1. diamond cubic elemental silicon [No. 227], complex of a gold substitutional and a nitrogen substitutional (Au(Si)–N(Si)), q = +1, S = 1/2, approximately C1 symmetry: PBEsol on HSE06 geometries N↑ − N↓ summed over all Au atoms 0.15 electrons, N↑ − N↓ summed over all N atoms 0.01 electrons, N↑ − N↓ summed over all Si atoms 0.84 electrons